Task: estimate the derived from harmonic phonons (r²SCAN+U, with PBEsol+U's Born charges) result for Li2CrO3 (space group C2/c).
Answer: r2SCAN+U lattice heat capacity per unit volume at 298 K in the harmonic approximation 2.99 MJ/(m³·K)